We ran PET-OMat-S (machine-learned potential) on RuCo3V4 (Im-3m) and found that its energy relative to the composition-weighted average of VRu and VCo in their Pm-3m forms is 12.80 meV/atom.
When Ru3CoV4 (Im-3m) is calculated with HSEsol (remark: doubtful: the cells may be in different spin or electronic states, so their differences needn't come from the stated change), the energy relative to the composition-weighted average of VRu and VCo in their Pm-3m forms is -78.76 meV/atom.